Computed values

1. Ni3Au4 (I4/mmm), +2.4% uniaxial strain along [100], other dimensions held: EAM (force field) energy relative to the unstrained cell 4.602 meV/atom, uniaxial stress, positive in tension 4.085 GPa
2. In2Te3 (Cmc2_1), +1% biaxial strain in (001), no Poisson relaxation: PET-MAD-S 1.6+D3(BJ) (machine-learned potential) energy relative to the unstrained cell 1.252 meV/atom, mean in-plane stress, positive in tension 0.570 GPa
3. Zn3Hg2MgTe6 (P3m1), biaxial ε∥ = -3.6%, (10-10) plane: DFT-PBEsol energy relative to the unstrained cell 19.07 meV/atom, mean in-plane stress, positive in tension -2.688 GPa
4. ZnSe (P63mc), -2.4% uniaxial strain along [11-20], other dimensions held: DFT-PBEsol energy relative to the unstrained cell 4.435 meV/atom, uniaxial stress, positive in tension -2.679 GPa
5. TaMo2B2 (P4/mbm), +2.4% biaxial strain in the (001) plane, other dimensions held: PET-OMat-S (machine-learned potential) energy relative to the unstrained cell 25.04 meV/atom, mean in-plane stress, positive in tension 13.07 GPa
6. Pb3Sn3Se4Te2 (C2/m), +4.5% shear strain between [010] and [001]: PET-OMAD-S (machine-learned potential) energy relative to the unstrained cell 1.814 meV/atom, shear stress 0.451 GPa
7. IrBa2O6 (Fm-3m), biaxial ε∥ = +4.5%, (110) plane: PET-OMat-S (machine-learned potential) energy relative to the unstrained cell 14.05 meV/atom, mean in-plane stress, positive in tension 2.959 GPa
8. Rh5NiMo4Mg2 (I4/mmm), biaxial ε∥ = +2%, (001) plane: DFT-r2SCAN (remark: doubtful) energy relative to the unstrained cell 11.32 meV/atom
9. Ba2Lu2O5 (Ima2), +0.75% biaxial strain in the (100) plane: DFT-PBEsol energy relative to the unstrained cell 0.783 meV/atom, mean in-plane stress, positive in tension 1.150 GPa
10. CdHg2S2Se (R3m), -2.25% biaxial strain in the (0001) plane: WC energy relative to the unstrained cell 7.275 meV/atom, mean in-plane stress, positive in tension -1.937 GPa
11. FeB (P-6m2), +0.75% uniaxial strain along [1-100]: MACE-MPA-0 (machine-learned potential) energy relative to the unstrained cell 0.380 meV/atom, uniaxial stress, positive in tension 1.913 GPa
12. N-Nb2O5 (C2/m), +2% biaxial strain in (001), no Poisson relaxation: CHGNet 0.3.0 (machine-learned potential) energy relative to the unstrained cell 12.63 meV/atom, mean in-plane stress, positive in tension 6.565 GPa
13. Pb7SSe4Te2 (R-3m), +1.6% uniaxial strain along [11-20]: PET-OMat-S (machine-learned potential) energy relative to the unstrained cell 1.031 meV/atom, uniaxial stress, positive in tension 0.680 GPa
14. Sn4Au3CuLa2 (P-4m2), biaxial ε∥ = -1.6%, (110) plane: MACE-MPA-0 (machine-learned potential) energy relative to the unstrained cell 3.882 meV/atom, mean in-plane stress, positive in tension -1.548 GPa
15. MoCs3O3H3 (R3), ε_[1-100] = +2%, uniaxial: DFT-PBEsol (remark: doubtful: the cell's symmetry or starting geometry may have kept it from a lower structure) energy relative to the unstrained cell 1.637 meV/atom, uniaxial stress, positive in tension 0.483 GPa
16. WNi4 (I4/m), -3% biaxial strain in the (110) plane: PET-OMAD-S (machine-learned potential) energy relative to the unstrained cell 24.54 meV/atom, mean in-plane stress, positive in tension -12.10 GPa
17. MnZrGe (I4/mmm), ε_[001] = +2.25%, uniaxial: SevenNet-l3i5 (machine-learned potential) energy relative to the unstrained cell 2.838 meV/atom, uniaxial stress, positive in tension 2.416 GPa
18. LuYH2O2S2 (Pm), biaxial ε∥ = +1.2%, (001) plane: PET-OMAD-S (machine-learned potential) energy relative to the unstrained cell 1.526 meV/atom, mean in-plane stress, positive in tension 1.329 GPa
19. wurtzite ZnPo, +3% biaxial strain in (0001), no Poisson relaxation: DFT-r2SCAN energy relative to the unstrained cell 16.64 meV/atom, mean in-plane stress, positive in tension 2.571 GPa
20. SiF4 (C2/c), biaxial ε∥ = +1%, (001) plane: r2SCAN+D3(BJ) energy relative to the unstrained cell 0.179 meV/atom, mean in-plane stress, positive in tension 0.212 GPa
21. C6H8N10O10 (P-1), biaxial ε∥ = +1.6%, (010) plane: r2SCAN+D3(BJ) energy relative to the unstrained cell 0.572 meV/atom, mean in-plane stress, positive in tension 0.567 GPa
22. Al5AgCu4 (P4/mmm), +2.4% axial strain along [110] at fixed cross-section: DFT-PBEsol (remark: doubtful: the k-mesh, or the interpolation on it, may be too coarse) energy relative to the unstrained cell 5.214 meV/atom, uniaxial stress, positive in tension 4.806 GPa
23. Ir8Ni (I4/mmm), +0.75% uniaxial strain along [100]: PET-OMat-S (machine-learned potential) energy relative to the unstrained cell 1.148 meV/atom, uniaxial stress, positive in tension 3.398 GPa
24. Ni4Pt4Mn3 (Immm), biaxial ε∥ = -0.75%, (001) plane: SevenNet-l3i5 (machine-learned potential) (remark: not the ground state; doubtful: it relaxed to a cell whose proportions differ from the given one's by over 8%) energy relative to the unstrained cell 1.160 meV/atom, mean in-plane stress, positive in tension -1.851 GPa
25. stannite SnHgCu2Se4 (I-42m), biaxial ε∥ = -2%, (001) plane: DFT-r2SCAN energy relative to the unstrained cell 3.990 meV/atom, mean in-plane stress, positive in tension -1.250 GPa
26. Ag2SiO3 (P2_12_12_1), biaxial ε∥ = +0.75%, (001) plane: SevenNet-l3i5 (machine-learned potential) energy relative to the unstrained cell 0.317 meV/atom, mean in-plane stress, positive in tension 0.487 GPa
27. CuCr4AlSe8 (F-43m), +1% uniaxial strain along [110]: PET-OMat-S (machine-learned potential) energy relative to the unstrained cell 0.591 meV/atom, uniaxial stress, positive in tension 0.859 GPa
28. ordered Cd0.6Zn0.4Te (Cm), biaxial ε∥ = -1.6%, (100) plane: DFT-PBEsol energy relative to the unstrained cell 3.891 meV/atom, mean in-plane stress, positive in tension -1.191 GPa
29. Hg5MgTe6 (P3m1), ε_[11-20] = +0.5%, uniaxial: SevenNet-l3i5 (machine-learned potential) energy relative to the unstrained cell 0.085 meV/atom, uniaxial stress, positive in tension 0.147 GPa
30. PbTl2Br4 (C2/m), ε_[100] = -3.6%, uniaxial: DFT-HSE06 energy relative to the unstrained cell 0.843 meV/atom
31. NaS (Cmce), [100]–[010] shear strain: +2.25%: PET-OMAD-S (machine-learned potential) (remark: doubtful: it relaxed to a cell whose proportions differ from the given one's by over 8%) energy relative to the unstrained cell 0.535 meV/atom, shear stress 0.350 GPa
32. Ni2Pd2TiZr2As4 (Pm), biaxial ε∥ = +1.5%, (001) plane: PET-OMat-S+D3(BJ) (machine-learned potential) energy relative to the unstrained cell 5.274 meV/atom, mean in-plane stress, positive in tension 3.387 GPa